Calculated properties

RPBE + transition-state theory with r²SCAN vibrations gives diplatinum silicide (I4/mmm) (ideal stoichiometry) (remark: the same calculation in r2SCAN missed its lab check on diffusion in compounds; a lower path may exist) an activation energy for net-transport (non-tracer) diffusion of Pt in the basal plane at 300 °C of 2.15 eV, a log10 of the mass-transport (not tracer) diffusion coefficient of Pt in cm²/s at 100 °C in the basal plane of -31.0, a log10 of the mass-transport (not tracer) diffusion coefficient of Pt in cm²/s at 300 °C in the basal plane of -20.9 and a log10 of the mass-transport (not tracer) diffusion coefficient of Pt in cm²/s at 400 °C in the basal plane of -18.0. r²SCAN + transition-state theory with r²SCAN vibrations gives Pt2Al3 (P-3m1) (0.2 at% Pt above stoichiometry) (remark: this method missed its lab check on diffusion in compounds; a lower path may exist) an activation energy for net-transport (non-tracer) diffusion of Pt in the basal plane at 300 °C of 2.22 eV, a log10 of the mass-transport (not tracer) diffusion coefficient of Pt in cm²/s at 100 °C in the basal plane of -33.4, a log10 of the mass-transport (not tracer) diffusion coefficient of Pt in cm²/s at 300 °C in the basal plane of -23.6, a log10 of the mass-transport (not tracer) diffusion coefficient of Pt in cm²/s at 400 °C in the basal plane of -20.6, a pre-exponential factor of the net-transport (non-tracer) diffusion coefficient of Pt in the basal plane of 9e-05 cm²/s and a ΔV* for Pt diffusion ⊥ c (net transport, not tracer) of 0.89 atomic volumes.